- O6 Pt1 Ra2 Th1 [Fm-3m]: DFT-r2SCAN Pt–O nearest-neighbor distance 2.03 angstrom, Th–O nearest-neighbor distance 2.27 angstrom, Ra–O nearest-neighbor distance 3.05 angstrom
- Er1 Ho1 K2 Te4 [P2/m]: r2SCAN+rVV10 Er–Te nearest-neighbor distance 3.07 angstrom, Ho–Te nearest-neighbor distance 3.07 angstrom, K–Te nearest-neighbor distance 3.47 angstrom